DFT results

compound & space group & theory & remark & calculated band gap E_g [eV] \\
\hline
Eu₂CoAg & P4/mmm & DFT-PBEsol & doubtful & 0.00 \\